{"compound": "Rb₂TlCO₃F", "space_group": "P2₁/m", "method": "HSE06", "mean distance from Tl to its 8 nearest neighbours [Å]": 2.982, "mean distance from Rb to its 8 nearest neighbours [Å]": 3.062}